At the MACE-MPA-0 (machine-learned potential) level, hexagonal AlGeMn6 [No. 187] (remark: not the ground state) shows a ΔE_f of -0.11 eV atom⁻¹. According to r2SCAN, monoclinic N4NbO2TaY2 [No. 6] has a ΔE_f of -2.16 eV atom⁻¹. At the r2SCAN level, tetragonal Li2Na2SeTe [No. 99] shows a ΔE_f of -1.27 eV atom⁻¹. At the TM level, tetragonal AgNiSi2Zr [No. 119] shows a ΔE_f of -0.54 eV atom⁻¹. At the SOGGA level, monoclinic As2Te5 [No. 12] (remark: doubtful: it includes the strain energy of another functional's geometry) shows a ΔE_f of 0.09 eV atom⁻¹. At the r2SCAN level, orthorhombic ordered Al0.5Ga0.5 [No. 63] shows a ΔE_f of 0.19 eV atom⁻¹. At the r2SCAN level, monoclinic AsBiCuK4Li [No. 8] shows a ΔE_f of -0.49 eV atom⁻¹. According to r2SCAN, cubic thallium(I) arsenate [No. 218] has a ΔE_f of -1.13 eV atom⁻¹.